Simulation summary

| Compound | Space group | System | Method | Ionization potential [eV] |
|---|---|---|---|---|
| Al4GeO8 | C2/m | (001) facet, film thickness 22.8 Å | PBE+D3 | 6.58 |